Calculated properties

Ti-Al compound TiAl3 (space group I4/mmm, No. 139), interstitial oxygen diffusion, along the fastest diffusion direction, nearly isotropic; r²SCAN+rVV10 + harmonic transition-state theory on rescaled r²SCAN geometries and vibrations (remark: not checked against measurements); log10 diffusivity (m²/s, T = 100 °C): -11.2; log10 diffusivity (m²/s, T = 400 °C): -9.3; log10 diffusivity (m²/s, T = 800 °C): -8.2; activation energy for diffusion from the Arrhenius slope at 400 °C: 0.35 eV; log₁₀[D₀/(m² s⁻¹)] at 400 °C: -6.6
TaN (space group P-6m2), F migration by the interstitial mechanism, in the slowest direction, within the (001) plane; r²SCAN + harmonic transition-state theory (remark: not checked against measurements; a lower path may have been missed); log10 diffusivity (m²/s, T = 100 °C): -72.1; log10 diffusivity (m²/s, T = 400 °C): -42.7; log10 diffusivity (m²/s, T = 800 °C): -29.0; activation energy for diffusion from the Arrhenius slope at 400 °C: 4.90 eV; log₁₀[D₀/(m² s⁻¹)] at 400 °C: -6.0
Hf (space group P63/mmc, No. 194), interstitial nitrogen diffusion, direction of slowest transport, nearly the same in all directions; r²SCAN + harmonic transition-state theory (remark: this method missed its lab check on diffusivities); log10 diffusivity (m²/s, T = 100 °C): -43.9; log10 diffusivity (m²/s, T = 400 °C): -27.0; log10 diffusivity (m²/s, T = 800 °C): -19.2; activation energy for diffusion from the Arrhenius slope at 400 °C: 2.80 eV; log₁₀[D₀/(m² s⁻¹)] at 400 °C: -6.1
Cu-Al compound CuAl2 (space group I4/mcm, No. 140), interstitial boron diffusion, direction of minimum diffusivity, lying in the (001) plane; RPBE + harmonic transition-state theory on rescaled r²SCAN geometries and vibrations (remark: not checked against measurements); log10 diffusivity (m²/s, T = 100 °C): -26.4; log10 diffusivity (m²/s, T = 400 °C): -17.5; log10 diffusivity (m²/s, T = 800 °C): -13.3; activation energy for diffusion from the Arrhenius slope at 400 °C: 1.48 eV; log₁₀[D₀/(m² s⁻¹)] at 400 °C: -6.4